First-principles data

We ran PBEsol on r²SCAN geometries on the (111) CTB in SiC [F$\bar{4}$3m, no. 216] (rotational twin, 2% biaxial compressive strain in-plane) and found that its electron potential-energy step across the fault, towards the cation face is 0.103 eV.